[DFT-r2SCAN] IrMg2Sc3 (Cmmm, orthorhombic), 193Ir Mössbauer spectrum: chemical isomer shift of Ir relative to iridium metal = 1.82 mm/s
[r2SCAN+rVV10] Ag4Bi4Ca3 (Immm, orthorhombic): volume = 26.1 A^3/atom
[DFT-r2SCAN] Al3YZn2 (C2/m, monoclinic): ħω_p (intraband, unscreened) = 4.60 eV, minimum unscreened ħω_p over polarizations = 3.49 eV, lowest plasmon energy ħω_pl = 14.40 eV, −ε1/ε2 at 633 nm = 0.21, αs (opaque sample) = 31 %, visible transmittance T_vis at a film thickness of 10 nm = 13 %
[DFT-r2SCAN] Sc3Pt3Zn2 (P63/mcm): intraband plasma frequency = 3.42 eV, Fermi velocity vF (rms) = 3.83 ×10⁵ m/s, ρ0λ product = 17.3 ×10⁻¹⁶ Ω m², minimum plasma frequency = 3.15 eV, ωp,max = 3.55 eV, ρλ product along the best axis = 16.9 ×10⁻¹⁶ Ω m²
[DFT-r2SCAN] Gd3O12Y5 (P1, triclinic): per-atom electron population of the occupied Gd(5d) states = 1.2, mean energy of the filled gadolinium 5d states measured from the valence band edge = -2.06 eV, per-atom electron population of the occupied Gd(4f) states = 7.1, mean energy of the filled gadolinium 4f states measured from the valence band edge = -1.82 eV, per-atom electron population of the occupied Y(4d) states = 1.2, mean energy of the filled yttrium 4d states measured from the valence band edge = -2.06 eV
[DFT-r2SCAN] Hf3Cu (P4/mmm): Im ε_inter at ħω = 3 eV = 12, Im ε_inter at ħω = 5 eV = 8.5
[DFT-r2SCAN] CuHfNaS3 (Cmcm, orthorhombic): electron density-of-states effective mass = 1.1 mₑ, effective conduction band density of states (300 K) = 2.9e+19 per cm³, energy separation to the next conduction band = 0.02 eV, hole effective mass = 0.70 mₑ, hole DOS mass mdh = 1.7 mₑ, hole effective density of states (Nv) at room temperature = 5.5e+19 per cm³
[DFT-r2SCAN] BaCu2GeS4 (P3121, trigonal): slope of Eg versus pressure = 68.9 meV/GPa, calculated derivative of the band gap with respect to ln V = -4.34 eV, calculated change in the smallest direct energy gap per unit volumetric strain = -4.28 eV, bulk modulus (K) = 63.1 GPa
[r2SCAN+rVV10] C8H8N2Se (P21/c): heat of formation = -0.04 eV atom⁻¹
[DFT-r2SCAN] CaPtZn (P-62m, hexagonal): elastic stiffness C11 = 118 GPa, elastic stiffness C12 = 57.0 GPa, elastic stiffness C13 = 71.6 GPa, elastic stiffness C33 = 126 GPa, elastic stiffness C44 = 45.8 GPa
[DFT-r2SCAN] Hf4RhRu3 (I4/mmm, tetragonal): intraband plasma frequency = 4.06 eV, Fermi velocity vF (rms) = 4.88 ×10⁵ m/s, ρ0λ product = 15.7 ×10⁻¹⁶ Ω m², minimum plasma frequency = 3.61 eV, ωp,max = 4.27 eV, ρλ product along the best axis = 13.9 ×10⁻¹⁶ Ω m²
[DFT-r2SCAN] Dy2Li2S6Zr (C2/m, monoclinic): me* = 0.61 mₑ
[r2SCAN+rVV10] F2HPS (P21/c, monoclinic): NN P–H separation = 1.39 angstrom, NN P–F separation = 1.56 angstrom, NN P–S separation = 1.89 angstrom
[DFT-r2SCAN] InMgPt2Sr (I-4m2, tetragonal) (remark: metallic, and in good metals electrons carry most of the heat): ratio of bulk modulus to shear modulus = 3.24, longitudinal sound velocity = 3.63 km/s, S-wave velocity VS = 1.70 km/s, average acoustic velocity = 1.91 km/s, θD = 202 K, minimum phonon thermal conductivity = 0.49 W/(m·K)
[r2SCAN+rVV10] ordered Sr2.5Ca0.5As2 (Immm, orthorhombic): optical reflectivity R at 450 nm = 32 %, optical reflectivity R at 550 nm = 32 %, optical reflectivity R at 633 nm = 28 %, optical reflectivity R at 650 nm = 27 %
[r2SCAN+rVV10] Sr3Pd2Bi3 (Cmcm): average Bader charge of Sr = 1.36 e, average Bader charge of Pd = -0.86 e, average Bader charge of Bi = -0.79 e